DFT results

Crystal & Space group & Functional & Result & measured \\
\hline
HfZrTi2Mn8 & #156 & DFT-r2SCAN & energy of formation -0.15 eV per atom & - \\
Fe2ZrS7 & Pm & r2SCAN+rVV10 & net moment 0.00 μB per atom & - \\
Co3RhSi2 & #11 & DFT-r2SCAN & volume 11.2 Å³ per atom & - \\
NaIn4Ru3O14 & #5 & DFT-r2SCAN & shear modulus 78 GPa; Young's modulus 200 GPa & - \\
AlRuVO5 & #13 & r2SCAN+U & volume 9.6 Å³ per atom & - \\
SiSe2 & I-42d & DFT-HSE06 & computed least direct gap 3.33 eV; density 1.95 g/cm³; energy above competing phases 16 meV/atom & SiSe2 (Ibam): density = 3.65 g/cm³ \\
BF3 & #92 & GW (G0W0@r2SCAN) & computed band gap 14.47 eV & - \\
Zr3SiO8 & #121 & DFT-r2SCAN & net moment 0.00 μB per atom & - \\
CrTa17N9 & P1 & DFT-r2SCAN & bulk modulus 288 GPa & - \\
Ni8ZnSi2 & #71 & DFT-r2SCAN & energy of formation -0.32 eV per atom & - \\
FeRu2Pd & #187 & DFT-r2SCAN & density 11.21 g/cm³; energy above competing phases 230 meV/atom; cohesive energy 5.17 eV/atom; states at Fermi level 0.81 per eV per atom & - \\
ZrNb5C6(131) & #12 & DFT-r2SCAN & work function 3.48 eV & - \\